Calculated properties

HSE06+D3(BJ) run on S vacancy plus Cl close to the interface between amorphous Al2O3 and a MoS2 monolayer, interface 1, 1.5 Å deep in the monolayer MoS2 (remark: one site in one model; not checked against measurements) finished: binding energy (positive if bound) relative to a free Cl atom (charge +1 before and after) = 5.11 eV, binding energy (positive if bound) relative to a free Cl atom (charge 0 before and after) = 3.69 eV, binding energy (positive if bound) relative to a free Cl atom (Fermi level at the VBM of monolayer MoS2) = 5.11 eV, binding energy (positive if bound) relative to a free Cl atom (Fermi level at mid-gap of monolayer MoS2) = 4.16 eV, binding energy (positive if bound) relative to a free Cl atom (Fermi level at the CBM of monolayer MoS2) = 2.96 eV
r²SCAN run on Si dangling bond with C, C, N back bonds plus an extra Cl, near the interface of nitrided SiO2 and 4H-SiC(11-20), 0.7 Å into the 4H-SiC from interface 1 (remark: one site in one model; the site was built around H, so may be tight; a lower structure may be missing; includes a wider rearrangement of the stack; not checked against measurements) finished: binding energy (positive if bound) relative to a free Cl atom (charge 0 before and after) = 4.66 eV, binding energy (positive if bound) relative to a free Cl atom (Fermi level at the VBM of 4H-SiC) = 3.75 eV, binding energy (positive if bound) relative to a free Cl atom (Fermi level at mid-gap of 4H-SiC) = 4.66 eV, binding energy (positive if bound) relative to a free Cl atom (Fermi level at the CBM of 4H-SiC) = 4.43 eV
HISS run on Ge dangling bond (backed by three O) with added Cl near the interface of nitrided GeO2 on Ge(001), 5.1 Å into the a-GeO2 from interface 1 (remark: one site in one model; the site was built around H, so may be tight; a lower structure may be missing; not checked against measurements) finished: binding energy (positive if bound) relative to a free Cl atom (charge 0 before and after) = 3.83 eV, binding energy (positive if bound) relative to a free Cl atom (Fermi level at mid-gap of Ge) = 3.83 eV, binding energy (positive if bound) relative to a free Cl atom (Fermi level at the CBM of Ge) = 3.61 eV